- Y3FeCo8 (R-3m): r²SCAN + SOC iron orbital moment m$_{orb}$ for S ∥ c 0.052 Bohr magnetons, Fe orbital moment for magnetization along the a axis 0.050 Bohr magnetons
- cubic RuInRa₂O₆ (Fm3̄m): r²SCAN + SOC ruthenium orbital moment m$_{orb}$ for S ∥ c -0.013 Bohr magnetons, Ru orbital moment for magnetization along the a axis -0.011 Bohr magnetons
- Pd$_{12}$CoMn$_3$ (P4/mmm): r²SCAN + SOC Co orbital moment for magnetization along the a axis 0.096 Bohr magnetons
- Pt$_3$PdCo$_2$ (P$\bar{3}$m1): r²SCAN + SOC palladium orbital moment m$_{orb}$ for S ∥ c 0.005 Bohr magnetons, platinum orbital moment m$_{orb}$ for S ∥ c 0.048 Bohr magnetons, Pd orbital moment for magnetization along the a axis 0.010 Bohr magnetons, Pt orbital moment for magnetization along the a axis 0.078 Bohr magnetons
- Co$_{10}$ZrLa (Pmmm): r²SCAN + SOC La orbital moment for magnetization along the a axis -0.025 Bohr magnetons, Zr orbital moment for magnetization along the a axis -0.028 Bohr magnetons, lanthanum orbital moment m$_{orb}$ for S ∥ c -0.018 Bohr magnetons, zirconium orbital moment m$_{orb}$ for S ∥ c -0.032 Bohr magnetons
- Pt$_2$Ni$_3$Fe$_3$ (Pmmm): r²SCAN + SOC m$_{orb}$(Pt) for M ∥ b 0.095 Bohr magnetons, platinum orbital moment m$_{orb}$ for S ∥ c 0.085 Bohr magnetons
- ZnIrNiFe (I$\bar{4}$m2): r²SCAN + SOC iron orbital moment m$_{orb}$ for S ∥ c 0.087 Bohr magnetons, nickel orbital moment m$_{orb}$ for S ∥ c 0.010 Bohr magnetons, iridium orbital moment m$_{orb}$ for S ∥ c 0.071 Bohr magnetons, Fe orbital moment for magnetization along the a axis 0.081 Bohr magnetons, Ni orbital moment for magnetization along the a axis 0.021 Bohr magnetons, Ir orbital moment for magnetization along the a axis 0.075 Bohr magnetons
- FeRhAl2 (P4/mmm): r²SCAN + SOC iron orbital moment m$_{orb}$ for S ∥ c 0.053 Bohr magnetons, Fe orbital moment for magnetization along the a axis 0.051 Bohr magnetons
- Al$_9$Fe$_3$Y (C2/m): r²SCAN + SOC m$_{orb}$(Y) for M ∥ b -0.005 Bohr magnetons, orbital moment per Y atom for M ∥ [0.96 0 1] -0.009 Bohr magnetons
- RuMgAc$_2$O$_6$ (Fm$\bar{3}$m): r²SCAN + SOC orbital magnetic moment of ruthenium with spins along [1 $\bar{1}$ $\bar{1}$] -0.005 Bohr magnetons, orbital magnetic moment of oxygen with spins along [1 $\bar{1}$ $\bar{1}$] 0.003 Bohr magnetons, orbital magnetic moment of ruthenium with spins along [110] 0.069 Bohr magnetons, orbital magnetic moment of oxygen with spins along [110] 0.004 Bohr magnetons
- PdRhMnGe (I$\bar{4}$m2): r²SCAN + SOC manganese orbital moment m$_{orb}$ for S ∥ c 0.017 Bohr magnetons, Mn orbital moment for magnetization along the a axis 0.022 Bohr magnetons
- MnVAs (P4/nmm): r²SCAN + SOC manganese orbital moment m$_{orb}$ for S ∥ c 0.018 Bohr magnetons, Mn orbital moment for magnetization along the a axis 0.021 Bohr magnetons
- GaCo$_6$La$_{12}$ (Im$\bar{3}$): r²SCAN + SOC lanthanum orbital moment m$_{orb}$ for S ∥ c -0.005 Bohr magnetons
- Pt$_3$Pd$_4$Mn$_2$ (C2/m): r²SCAN + SOC orbital moment per Mn atom for M ∥ [0.21 0 1] 0.019 Bohr magnetons, m$_{orb}$(Mn) for M ∥ b 0.029 Bohr magnetons
- Fe3Co4Rh (P4/mmm): r²SCAN + SOC rhodium orbital moment m$_{orb}$ for S ∥ c 0.078 Bohr magnetons, Rh orbital moment for magnetization along the a axis 0.088 Bohr magnetons
- IrFe$_5$ (Cmmm): r²SCAN + SOC iridium orbital moment m$_{orb}$ for S ∥ c 0.066 Bohr magnetons, Ir orbital moment for magnetization along the a axis 0.074 Bohr magnetons
- YMn4Si2 (P42/mnm): r²SCAN + SOC yttrium orbital moment m$_{orb}$ for S ∥ c -0.004 Bohr magnetons, manganese orbital moment m$_{orb}$ for S ∥ c 0.011 Bohr magnetons, Y orbital moment for magnetization along the a axis -0.005 Bohr magnetons, Mn orbital moment for magnetization along the a axis 0.010 Bohr magnetons
- La2MgMnC (P4/mmm): r²SCAN + SOC manganese orbital moment m$_{orb}$ for S ∥ c -0.004 Bohr magnetons, carbon orbital moment m$_{orb}$ for S ∥ c -0.001 Bohr magnetons, Mn orbital moment for magnetization along the a axis -0.001 Bohr magnetons, C orbital moment for magnetization along the a axis -0.002 Bohr magnetons
- Al$_3$CrHf$_3$Ge$_2$ (P$\bar{6}$2m): r²SCAN + SOC hafnium orbital moment m$_{orb}$ for S ∥ c 0.001 Bohr magnetons, Hf orbital moment for magnetization along the a axis -0.009 Bohr magnetons, Cr orbital moment for magnetization along the a axis -0.015 Bohr magnetons
- VFeO$_4$ (I$\bar{4}$): r²SCAN + SOC iron orbital moment m$_{orb}$ for S ∥ c 0.013 Bohr magnetons, Fe orbital moment for magnetization along the a axis 0.014 Bohr magnetons
- RhMn$_2$Si (F$\bar{4}$3m): r²SCAN + SOC orbital magnetic moment of rhodium with spins along [1 $\bar{1}$ 1] 0.008 Bohr magnetons, orbital magnetic moment of silicon with spins along [1 $\bar{1}$ 1] -0.003 Bohr magnetons, orbital magnetic moment of rhodium with spins along [110] 0.020 Bohr magnetons, orbital magnetic moment of silicon with spins along [110] 0.000 Bohr magnetons
- ZrMnAgS$_4$ (Imma): r²SCAN + SOC manganese orbital moment m$_{orb}$ for S ∥ c -0.006 Bohr magnetons, Mn orbital moment for magnetization along the a axis 0.003 Bohr magnetons
- ZnRh$_2$Ni$_2$ (C2/m): r²SCAN + SOC orbital magnetic moment of nickel with spins along [401] 0.046 Bohr magnetons, orbital magnetic moment of rhodium with spins along [401] 0.025 Bohr magnetons, m$_{orb}$(Rh) for M ∥ b 0.041 Bohr magnetons
- NiPt (P4/nmm): r²SCAN + SOC platinum orbital moment m$_{orb}$ for S ∥ c 0.044 Bohr magnetons, Ni orbital moment for magnetization along the a axis 0.032 Bohr magnetons, Pt orbital moment for magnetization along the a axis 0.058 Bohr magnetons
- brownmillerite GaFeCa$_2$O$_5$: r²SCAN + SOC m$_{orb}$(Fe) for M ∥ b 0.017 Bohr magnetons, iron orbital moment m$_{orb}$ for S ∥ c 0.016 Bohr magnetons
- MnZrGe (P$\bar{6}$2m): r²SCAN + SOC zirconium orbital moment m$_{orb}$ for S ∥ c -0.017 Bohr magnetons, manganese orbital moment m$_{orb}$ for S ∥ c 0.013 Bohr magnetons, Zr orbital moment for magnetization along the a axis -0.018 Bohr magnetons, Mn orbital moment for magnetization along the a axis 0.012 Bohr magnetons
- Ru$_2$TlRb$_3$O$_8$ (P$\bar{3}$m1): r²SCAN + SOC ruthenium orbital moment m$_{orb}$ for S ∥ c -0.048 Bohr magnetons, Ru orbital moment for magnetization along the a axis -0.045 Bohr magnetons
- Fe$_3$MoHf$_2$ (R$\bar{3}$m): r²SCAN + SOC hafnium orbital moment m$_{orb}$ for S ∥ c -0.015 Bohr magnetons, iron orbital moment m$_{orb}$ for S ∥ c 0.044 Bohr magnetons, Hf orbital moment for magnetization along the a axis -0.013 Bohr magnetons
- Mn$_6$ScP$_4$ (P$\bar{6}$m2): r²SCAN + SOC scandium orbital moment m$_{orb}$ for S ∥ c -0.004 Bohr magnetons
- CoNiPdPt (I-4m2): r²SCAN + SOC Pd orbital moment for magnetization along the a axis 0.015 Bohr magnetons
- IrRh$_4$Cr (Cmmm): r²SCAN + SOC m$_{orb}$(Ir) for M ∥ b 0.097 Bohr magnetons, Cr orbital moment for magnetization along the a axis 0.019 Bohr magnetons, Ir orbital moment for magnetization along the a axis 0.055 Bohr magnetons
- Cu$_2$Fe (I4/mmm): r²SCAN + SOC Fe orbital moment for magnetization along the a axis 0.051 Bohr magnetons